HfZrNiGa₃ (R3m) / optPBE-vdW / density of states within about 0.4 eV of the Fermi level 0.803 states/eV per atom / energy of mixing from Hf2NiGa3 and Zr2NiGa3 in the R-3m structure 1.371 meV/atom
ScPd₂CuGa₂ (P3̄m1) / r²SCAN / density 8.215 g/cm³ / mean distance to the nearest neighbour 2.613 Å / lattice constant a 4.328 Å / lattice constant c 5.743 Å / mean distance from the Cu site to its 14 nearest neighbours 2.823 Å